Computed values

At the r2SCAN+rVV10 level, the reaction O-[C3H9Si]* + HfI4 → O-HfI3* + [C3H9Si]I at a full inhibitor layer of (dimethylamino)trimethylsilane (bound by SiMe3(NMe2) + H* → SiC3H9* + C2H7N; 2.5 per nm²), less one molecule per cell, on amorphous HfO2 surface bearing 6.7 OH groups per nm² (cell footprint 1.19 nm²) (remark: one patch of a glass that a learned potential made) shows a d_TS(Si–I), reacting atoms of 2.86 Å, a d_TS(Hf–O), reacting atoms of 1.96 Å, a d_TS(Si–O), reacting atoms of 2.43 Å and a d_TS(Hf–I), reacting atoms of 2.92 Å.